DFT results

DFT-r2SCAN run on monoclinic ScYSi2O7 (C2/c), C2 order with 33% unlike pairs finished: volume per atom = 12.3 Å^3/atom
GFN1-xTB (tight binding) run on rhombohedral PbSi4C5 (R3m) finished: mh* (harmonic average over directions) = 1.500 m₀, polycrystalline shear modulus in the Voigt-Reuss-Hill approximation = 113.3 GPa, Young's modulus (Voigt–Reuss–Hill average) = 281.0 GPa, C11 = 349.6 GPa, C12 = 112.0 GPa
DFT-PBE run on wurtzite CdSe, +0.5% uniaxial strain along [0001] finished: lowest zone-center optical phonon frequency (negative if imaginary) = 34.92 cm^-1
DFT-PBE run on monoclinic TaHf6Si7 (C2/m) finished: volume per atom = 18.9 Å^3/atom